Simulation summary

| Crystal | Symmetry | Case | Theory | Remark | Result |
|---|---|---|---|---|---|
| Sc6PtTe2 | P31m | - | r2SCAN+SOC | - | N(E) within ~0.4 eV of E_F 0.987 states/eV per atom |
| SrRuIrSi2 | I-4m2 | - | r2SCAN+SOC | - | volume per atom 18.1 Å3/atom |
| Na₃PS₄ | Pmn2₁, no. 31 | - | AM05 | - | heat of formation -0.86 eV/atom |
| Ca2PtO4 | Pbam | (100) surface, 11.4 Å film | r2SCAN meta-GGA | - | electron affinity χ 3.58 eV |
| (100)-oriented ordered Mg₀.₅Cd₀.₅S₀.₅Se₀.₅ surface | Pmn2₁, no. 31 | 10.4-Å-thick slab | r2SCAN meta-GGA | - | surface energy γ 0.45 J/m^2 |
| AuAgIn | I4mm | (110) surface, 15.2 Å film | DFT (PBEsol) | doubtful | WF 4.54 eV |
| Ti8Ru3Pd | P4/mmm | neutral Ti-on-Ru antisite (site 1 of 2), 48-atom cell | DFT (PBEsol) | - | N(E) within ~0.4 eV of E_F 0.982 states/eV per atom |
| Zn₃GeTe₂F₆ | C2, no. 5 | - | HSE06 hybrid DFT | - | computed widest band gap in the vicinity of the Fermi level 2.869 eV; computed HOMO-LUMO gap 2.869 eV |